compound; system; theory; remark; shift of the vacuum level by the adsorbate (relative to the adsorbate-free surface) [eV]
a-SiO2 functionalized with OH at 4.1 groups/nm²; intact adsorbed EtCOOH, at a coverage of 0.69/nm²; r²SCAN on r²SCAN+rVV10 geometries; "one small patch, and a learned potential made the glass; the surface is metastable, as it has a lower form"; 0.05